compound	space group	method	result
ScMo6S8	P1	DFT (r2SCAN)	average QTAIM atomic volume of Sc 11.5 Å3; average QTAIM atomic volume of Mo 13.2 Å3; average QTAIM atomic volume of S 23.4 Å3
AgAu2Sn6	C2/m	DFT (r2SCAN)	average QTAIM atomic volume of Ag 21.5 Å3; average QTAIM atomic volume of Au 23.7 Å3; average QTAIM atomic volume of Sn 26.3 Å3
Eu2TlIn3	P3m1	DFT (r2SCAN)	average QTAIM atomic volume of Eu 22.6 Å3; average QTAIM atomic volume of Tl 33.5 Å3; average QTAIM atomic volume of In 30.9 Å3
KLiSrCl4	P21/m	r2SCAN+rVV10	average QTAIM atomic volume of K 21.8 Å3; average QTAIM atomic volume of Li 3.3 Å3; average QTAIM atomic volume of Sr 18.7 Å3; average QTAIM atomic volume of Cl 34.5 Å3